Calculated properties

Q: What does DFT-PBEsol give for SnGaIn2Ag12 (I4/mmm, #139)?
A: The D_calc is 10.26 g/cm³, the average nearest-neighbour interatomic distance is 2.880 Å, the unit-cell parameter a is 5.817 Å, the lattice parameter c is 16.39 Å, the average distance d_avg from Sn to the 12 nearest atoms is 2.908 Å and the average distance d_avg from Ga to the 12 nearest atoms is 2.878 Å.

Task: estimate the DFT-PBE result for TiGeAs2O (P21, #4).
Answer: D_calc 4.310 g/cm³, average nearest-neighbour interatomic distance 2.072 Å, unit-cell parameter a 6.366 Å, cell parameter along the b axis 5.847 Å, lattice parameter c 6.482 Å and β (conventional cell) 113.9 °

Task: estimate the DFT-PBE result for KNaAu4 (P63mc).
Answer: D_calc 10.54 g/cm³, average nearest-neighbour interatomic distance 3.002 Å, unit-cell parameter a 5.684 Å, lattice parameter c 9.570 Å, average distance d_avg from K to the 16 nearest atoms 3.404 Å and average distance d_avg from Na to the 16 nearest atoms 3.403 Å

Task: estimate the DFT-PBE result for SnTi2O6 (C222, #21).
Answer: D_calc 2.677 g/cm³, average nearest-neighbour interatomic distance 1.832 Å, unit-cell parameter a 5.787 Å, cell parameter along the b axis 10.32 Å, lattice parameter c 6.447 Å and average distance d_avg from Ti to the 4 nearest atoms 1.818 Å

Task: estimate the DFT-r2SCAN result for NbTaLuYO8 (P2, #3).
Answer: D_calc 7.632 g/cm³, average nearest-neighbour interatomic distance 1.970 Å, unit-cell parameter a 5.090 Å, cell parameter along the b axis 5.419 Å, lattice parameter c 5.281 Å and β (conventional cell) 96.02 °

Task: estimate the DFT-PBE result for ordered Rb0.75Na0.25O3 (I-42m, #121).
Answer: D_calc 2.633 g/cm³, average nearest-neighbour interatomic distance 1.747 Å, unit-cell parameter a 9.008 Å, lattice parameter c 7.327 Å, average distance d_avg from Na to the 8 nearest atoms 2.642 Å and average distance d_avg from Rb to the 8 nearest atoms 3.053 Å

Q: What does DFT-PBEsol give for ordered GaSb0.25P0.75 (P-43m, #215)?
A: The D_calc is 4.651 g/cm³, the average nearest-neighbour interatomic distance is 2.410 Å, the unit-cell parameter a is 5.606 Å, the average distance d_avg from P to the 4 nearest atoms is 2.390 Å and the average distance d_avg from Sb to the 4 nearest atoms is 2.550 Å.

Task: estimate the DFT-PBEsol result for ordered Cs0.5Li0.5Cl (P4/nmm, #129).
Answer: D_calc 3.190 g/cm³, average nearest-neighbour interatomic distance 2.658 Å, unit-cell parameter a 4.842 Å, lattice parameter c 9.361 Å and average distance d_avg from Li to the 5 nearest atoms 2.496 Å